Computed values

Formula; Case; Theory; Remark; Result
otherwise H-covered Si(001)-2×1; band of the symmetric C-H stretch of CH3 bonded to Ge (one mode per cell) at the reacting site after the step SiH3CH3(g) → SiH3* + CH3* (at neighbouring atoms of two dimers in one row (bare Ge and bare Ge)), 2.4 nm² cell; rev-vdW-DF2; the product may have lower forms; average interatomic distance in the bonds that stretch 1.100 Å
SiO2(101) (α-cristobalite, 4.9 single silanols/nm²); "band of the C-H stretch of CH2 bonded to C and N (the lower in wavenumber of 2 such; one mode per cell) at the reacting site after the step O-H* + Hf(NEtMe)4 → O-Hf(NEtMe)3* + HNEtMe, cell area 1.6 nm²"; r²SCAN+rVV10; the product may have lower forms; "average interatomic distance in the bonds that stretch 1.104 Å; bond-parallel Cartesian force constant k∥ between the two bonded atoms 26.5 eV/Å²"